Formula, Case, Method, Remark, Energy stored in the relaxed damage [eV]
WSe2, "recoil event initiated on the selenium sublattice, 2H polytype, coordinated by 3 W, 150-atom supercell, T = 0 K, r2SCAN+rVV10 lattice parameters, recoil direction about 3° from [10-10] and 65° from the direction to a bonded neighbor, impact parameter 1.5 Å with the W atom 3.9 Å ahead, single trajectory at a recoil energy of 51.4 eV", HSE06 on r²SCAN geometries, not checked against measurements, 7.64